* Σ3 (112)[1-10] symmetric tilt grain boundary (coherent twin) in bcc V: LDA + Landauer transport (remark: the same calculation in r2SCAN missed its lab check; its magnetic state is unsure; may not be converged) spin-up specific resistance 0.563 fΩ m², spin-resolved specific resistance (spin down) 0.562 fΩ m²